Crystal	Case	Theory	Remark	Result
GaEt3 adsorbed on bare W(110)	coverage 0.88 per nm², intact	r²SCAN+rVV10	at best metastable, as a reacted form is lower in r2SCAN+rVV10	d_min(Ga_ads-W_surf) 2.69 Å; d_min(C_ads-W_surf) 2.59 Å; d_min(H_ads-W_surf) 2.06 Å; maximum change in Ga–C bond length upon adsorption 0.059 Å; maximum change in C–H bond length upon adsorption 0.049 Å
gaseous PhOMe	name: anisole	ωB97M-V//ωB97X-D3(BJ)	-	energy change of the cation on relaxation from the neutral geometry -0.23 eV